Fe2 In1 U1 in Fm-3m
functional: DFT-r2SCAN
remark: doubtful
E_f: 0.16 eV per atom

Cu1 Nd1 Ni4 in Cmmm
functional: DFT-PBEsol
E_f: -0.24 eV per atom

Al1 Rh7 in Fm-3m
functional: AM05
E_f: -0.26 eV per atom

Hg1 S2 Te3 Zn4 in R3m
functional: DFT-PBEsol
E_f: -0.41 eV per atom

Cd2Zn3Te2O3 in P1
functional: DFT (LDA)
remark: doubtful: it includes the strain energy of another functional's geometry
E_f: -0.91 eV per atom

Cs1 Na2 Sb1 in R-3m
functional: PET-OMat-S (machine-learned potential)
E_f: -0.40 eV per atom

Al6 As5 N1 in R3
functional: PBEsol+D3(BJ)
remark: doubtful: it includes the strain energy of another functional's geometry
E_f: -0.45 eV per atom

Au1 Pd1 Sn1 in F-43m
functional: DFT-r2SCAN
E_f: -0.11 eV per atom

B1 Ni6 Ti2 in Fm-3m
functional: DFT-PBEsol
E_f: -0.37 eV per atom

Co2 Fe1 Mn1 Ni8 in P-31m
functional: MACE-MPA-0 (machine-learned potential)
E_f: -0.01 eV per atom

Cu3 S3 Ta1 Te1 in R3m
functional: SCAN
remark: doubtful: it includes the strain energy of another functional's geometry
E_f: -0.62 eV per atom

Ta1 Ti6 in I4/mmm
functional: DFT (LDA)
remark: doubtful: it includes the strain energy of another functional's geometry
E_f: 0.11 eV per atom

Al1 As2 In4 Sb3 in R3m
functional: DFT-r2SCAN
E_f: -0.29 eV per atom

Mn2 S6 Ti1 in C2/m
functional: rev-vdW-DF2
E_f: -0.94 eV per atom

PbHg4SeTe4 in Imm2
functional: r2SCAN+rVV10
E_f: -0.17 eV per atom

Br1 Cu1 I1 Tl1 in P3m1
functional: WC
remark: doubtful: it includes the strain energy of another functional's geometry
E_f: -0.47 eV per atom

Mo1 N1 Ta1 in P4/nmm
functional: DFT-r2SCAN
E_f: -0.89 eV per atom

RbHg2InTe4 in I222
functional: PET-OMAD-S+D3(BJ) (machine-learned potential)
remark: doubtful: it relaxed to a cell whose proportions differ from the given one's by over 8%
E_f: -0.31 eV per atom

Al1 Na1 S2 in I-42d
functional: PET-OMat-S (machine-learned potential)
E_f: -1.23 eV per atom

Fe6AlGaSi4 in P6/mmm
functional: rVV10
E_f: -0.26 eV per atom

Ag1 Cu1 O3 Sb1 in Pc
functional: DFT-HSE06
E_f: -0.77 eV per atom

Al3 Cu3 Ni1 in R3m
functional: PET-OMat-S (machine-learned potential)
E_f: -0.18 eV per atom

Ag1 Cu4 In2 Ni1 in Pm
functional: DFT-r2SCAN
E_f: 0.02 eV per atom

FeGaAl in I4mm
functional: OFR2
E_f: -0.21 eV per atom

As2 Cs1 Ge2 K1 in P3m1
functional: DFT (LDA)
remark: doubtful: it includes the strain energy of another functional's geometry
E_f: -0.31 eV per atom

Bi1 Fe1 O6 Sn1 Sr1 in R3
functional: MS2
remark: not the ground state; doubtful: it includes the strain energy of another functional's geometry
E_f: -1.90 eV per atom

ordered InP0.875Sb0.125 in P-4m2
functional: DFT (LDA)
E_f: -0.19 eV per atom

Bi1 Ga1 Ge1 Se1 in P3m1
functional: PET-OMat-S+D3(BJ) (machine-learned potential)
E_f: -0.14 eV per atom

Sr4Zn in I4/mmm
functional: DFT-HSE06
E_f: -0.04 eV per atom

C2 Hf4 In1 Sb1 in P-6m2
functional: TPSS
remark: doubtful: it includes the strain energy of another functional's geometry
E_f: -0.83 eV per atom

C6H4ClBi3 in P-1
functional: PET-MAD-S 1.6+D3(BJ) (machine-learned potential)
E_f: 0.54 eV per atom

Co1 Pd6 Pt1 Si8 in Pm
functional: AM05
remark: doubtful: it includes the strain energy of another functional's geometry
E_f: -0.62 eV per atom